DFT results

crystal; symmetry; functional; result
GaMg; Pm-3m, #221; DFT (r2SCAN); "D_calc 4.21 g/cm³; ΔE vs. competing phases 60 meV/atom; cohesive energy per atom 2.39 eV/atom; D(EF) 0.32 per eV per atom"
NaBi(CO3)2; R-3; DFT (r2SCAN); "D_calc 4.71 g/cm³; ΔE vs. competing phases -6 meV/atom; cohesive energy per atom 5.15 eV/atom"